Calculated properties

Compound	Symmetry	Case	Functional	Remark	Calculated band gap [eV]
tetragonal CaMnFeGe2	I-4m2, #119	-	HSE12s	-	0.00
tetragonal Ca2Mg3La(101) slab	P4/mmm, #123	11.1 Å slab	MS-PBEl	-	0.00
Ta2NbB4	P1	-	HSE03+SOC	-	0.00
tetragonal AcOBr(100) slab	P4/nmm, #129	8.5 Å slab	HSE	-	4.89
monoclinic SbS2	C2/m, #12	ultrathin sheet, 2L	HISS	-	2.25
rhombohedral Rb4ZnP2	R-3m, #166	-	LDA	-	0.44
TaTiCoRu5	Pm	-	r²SCAN	-	0.00
monoclinic Sn2Ge3STe4	Cm, #8	-	HSE	doubtful: the cells may differ in a second way, such as a distortion that only some of them made, so their differences needn't come from the stated change	0.48
monoclinic Zn2SnSeS3	Cm, #8	-	HSE	-	2.05
monoclinic Ru2SbAsS2	P21, #4	-	HSE	-	1.77
monoclinic Al5P4As(010) slab	Cm, #8	7.8 Å slab	HSE	-	2.04
orthorhombic GaAl4N5	Immm, #71	-	GAM	-	3.08
orthorhombic In2GaTe2Se(100) slab	Imm2, #44	4.2 Å slab	HSE	-	0.00
AgCu4	P4/nmm	(101) surface, 10.7 Å film	HSE	-	0.00
orthorhombic HfPt3Pd4	Immm, #71	-	HSE	-	0.00
triclinic Pb6TeSe3Br4	P1, #1	-	GW (G0W0@r²SCAN)	-	1.74